Computed values

We ran HSE06 on Ba$_{2}$AgP$_{2}$O$_{8}$ (#12) and found that its theoretical smallest direct gap is 2.32 eV and its mass density is 4.37 g cm⁻³.

We ran r²SCAN on WNb$_{2}$Ba$_{4}$O$_{12}$ (#160) and found that its theoretical smallest direct gap is 3.21 eV.

When FeLi$_{2}$O$_{3}$ (#5) is calculated with r²SCAN+U, the theoretical smallest direct gap is 1.17 eV.

We ran PBE on orthorhombic sodium chromate and found that its theoretical smallest direct gap is 2.78 eV.

We ran r²SCAN+rVV10 on LuTlO$_{2}$ (#164) and found that its theoretical smallest direct gap is 2.06 eV.

We ran HSE06 on baryte (barium sulfate) and found that its theoretical smallest direct gap is 8.13 eV, its mass density is 4.39 g cm⁻³ and its ΔE vs. competing phases is -153 meV per atom. In experiments on it, the density is 4.48 g/cm³ (baryte, 293 K).

When RbNbO$_{3}$ (rubidium niobate) (#127) is calculated with r²SCAN+rVV10, the theoretical smallest direct gap is 2.86 eV.

When RbP (rubidium monophosphide) (#19) is calculated with LAK, the theoretical smallest direct gap is 1.39 eV.

We ran r²SCAN on CeAgGe (P63mc) and found that its theoretical smallest direct gap is 0.34 eV.

We ran r²SCANh on AgLi$_{3}$S$_{2}$ (#122) and found that its theoretical smallest direct gap is 3.14 eV, its mass density is 3.23 g cm⁻³ and its ΔE vs. competing phases is 19 meV per atom.

We ran HSE06 on BeLi$_{4}$TeI$_{4}$ (#156) and found that its theoretical smallest direct gap is 3.99 eV.

We ran HSE06 on NaPS3 (P21) and found that its theoretical smallest direct gap is 4.12 eV and its mass density is 2.02 g cm⁻³.